Computed values

## Br-doped HfS2 (P3̅m1), 1.04% Br_S, 3.1×10²⁰ cm⁻³, neutral impurities arranged periodically in the bulk layered host, at the pure host's r2SCAN+rVV10 lattice constants
r²SCAN on r²SCAN+rVV10 geometries results
remark: not checked against measurements
change from spin-orbit coupling in the Fermi level's depth in the band (undoped host with as many electrons in rigid bands): 0.000 eV

## cadmium-doped germanium (Fd-3m) with a substitutional dopant concentration of 6.8×10²⁰ cm⁻³ (1.56 at.%), periodic array of neutral dopants, at the undoped r2SCAN lattice, conduction band edge taken at L
r2SCAN results
remark: not checked against measurements
change from spin-orbit coupling in the Fermi level's depth in the band (undoped host with as many holes in rigid bands): 0.092 eV

## F-43m BP host with silicon incorporated at 1.56% of the phosphorus lattice positions (6.7×10²⁰ cm⁻³), neutral dopants in a periodic supercell, undoped r2SCAN lattice parameters
r2SCAN results
remark: not checked against measurements
change from spin-orbit coupling in the Fermi level's depth in the band (undoped host with as many holes in rigid bands): 0.013 eV

## F-43m InSb host with cadmium incorporated at 6.25% of the indium lattice positions (9.0×10²⁰ cm⁻³), periodic doping with neutral atoms, cell held at the pristine r2SCAN+rVV10 size and shape
r2SCAN results
remark: not checked against measurements
change from spin-orbit coupling in the Fermi level's depth in the band (undoped host with as many holes in rigid bands): 0.196 eV

## F-43m BAs host with magnesium incorporated at 1.56% of the boron lattice positions (5.7×10²⁰ cm⁻³), neutral dopants in a periodic supercell, undoped r2SCAN lattice parameters
r2SCAN results
remark: not checked against measurements
change from spin-orbit coupling in the Fermi level's depth in the band (undoped host with as many holes in rigid bands): 0.062 eV

## Zn2SnO4 (P4122) with 6.25% of the Sn atoms replaced by W (7.7×10²⁰ cm⁻³), neutral dopants in a periodic supercell, undoped r2SCAN lattice parameters
r2SCAN results
remark: not checked against measurements; dopant states pin the Fermi level, so the carrier count is an estimate
change from spin-orbit coupling in the Fermi level's depth in the band (undoped host with as many electrons in rigid bands): 0.000 eV

## B-doped 3C-SiC (F-43m, 7.6×10²⁰ cm⁻³, 1.56% of Si sites substituted), neutral dopants in a periodic supercell, undoped r2SCAN lattice parameters
r2SCAN results
remark: not checked against measurements
change from spin-orbit coupling in the Fermi level's depth in the band (undoped host with as many holes in rigid bands): 0.005 eV

## F-43m SiGe host with vanadium incorporated at 3.12% of the silicon lattice positions (7.3×10²⁰ cm⁻³), ordered-alloy model, periodic arrangement of neutral dopant atoms, cell size and shape as in the undoped r2SCAN bulk
r2SCAN results
remark: not checked against measurements
change from spin-orbit coupling in the Fermi level's depth in the band (undoped host with as many holes in rigid bands): 0.055 eV

## F-43m ZnSe host with indium incorporated at 1.56% of the zinc lattice positions (3.4×10²⁰ cm⁻³), neutral dopants in a periodic supercell, undoped r2SCAN lattice parameters
r2SCAN results
remark: not checked against measurements
change from spin-orbit coupling in the Fermi level's depth in the band (undoped host with as many electrons in rigid bands): 0.003 eV